Calculated properties

At the HSE06 level, Fe1 Ru2 V5 (space group I4/mmm, No. 139) shows a calculated band gap of 0.00 eV.

According to HISS, the (110) face of ordered PdGe$_{0.5}$Si$_{0.5}$ (space group P4mm, No. 99) (thickness t = 14.5 Å) has a calculated band gap of 0.00 eV.

According to LDA, the (001) surface of CaRu4Sn6 (space group I-42m) (9.8 Å film) has a calculated band gap of 0.00 eV.

According to HSE06, the (110) face of Au5 Ca4 In1 (space group P4/mmm, No. 123) (thickness t = 5.0 Å) has a calculated band gap of 0.00 eV.

At the HSE06 level, Ta4 W1 (space group I4/m, No. 87) shows a calculated band gap of 0.00 eV.

At the HSE06 level, the (010) face of Ca2 Ge1 S4 (space group Fddd, No. 70) (thickness t = 12.1 Å) shows a calculated band gap of 3.29 eV.

According to r2SCAN, a (010) slab of Pd3 Te2 (thickness of about 11 Å, with substitution of the outermost Te by Se) has a calculated band gap of 0.00 eV.

At the optPBE-vdW level, the (10-10) surface of Y2FeCo3 (space group P63/mmc) (13.2 Å film) shows a calculated band gap of 0.00 eV.

According to HSE06, the (010) face of As1 Cr1 Pd1 (space group Pnma, No. 62) (thickness t = 3.8 Å) has a calculated band gap of 0.00 eV.

At the MVS level, the (001) face of Al2 C1 Nb3 (space group P4$_{1}$32, No. 213) (thickness t = 3.5 Å) shows a calculated band gap of 0.00 eV.

According to WC, the (001) face of N3 Nb1 Zr3 (space group Cmcm, No. 63) (thickness t = 9.2 Å) has a calculated band gap of 0.00 eV.

According to PBEsol, Fe1 Ir12 Mn3 (space group Im$\bar{3}$m, No. 229) has a calculated band gap of 0.00 eV.

According to PBEsol, the (100) face of Ca1 N3 Ti2 (space group Immm, No. 71) (thickness t = 9.9 Å) has a calculated band gap of 0.00 eV.

At the PBEsol level, the (110) face of Co1 Fe5 Ni4 (space group P4/m, No. 83) (thickness t = 7.9 Å) shows a calculated band gap of 0.00 eV.

At the HSE06 level, the (110) face of N2 Na1 Ta1 (space group I$\bar{4}$2d, No. 122) (thickness t = 3.8 Å) shows a calculated band gap of 1.90 eV.

At the r2SCAN+D3(BJ)-ATM level, a free-standing 2D crystal of Mo1 Se4 Ti1 (space group Cm, No. 8) (1L) shows a calculated band gap of 0.00 eV.

At the HSE06 level, Fe1 Sn2 Y6 (space group P$\bar{6}$2m, No. 189) shows a calculated band gap of 0.00 eV.

According to rVV10, Ag1 Cd2 In1 S4 (space group Cm, No. 8) (remark: doubtful: the gap is so narrow that the bands may be crossed or inverted) has a calculated band gap of 0.06 eV.

At the HSE06 level, the (10-10) surface of Hf2GaN (space group P63/mmc) (5.5 Å film) shows a calculated band gap of 0.00 eV.

At the LDA level, the (001) face of O1 Ti2 Zn1 (space group Cmcm, No. 63) (thickness t = 6.2 Å) shows a calculated band gap of 0.00 eV.

According to optB86b-vdW, Bi1 Sb1 Sc2 (space group Pbcm, No. 57) has a calculated band gap of 0.00 eV.

According to SG4, the (10$\bar{1}$0) face of Cu1 Mg3 Y2 (space group P6$_{3}$/mmc, No. 194) (thickness t = 15.2 Å) has a calculated band gap of 0.00 eV.

At the r2SCAN level, Co4 Ni2 Pd1 Pt1 (space group Pm, No. 6) shows a calculated band gap of 0.00 eV.

According to r2SCAN, the (110) face of Al1 Fe1 Ga1 (space group I4mm, No. 107) (thickness t = 10.7 Å) has a calculated band gap of 0.00 eV.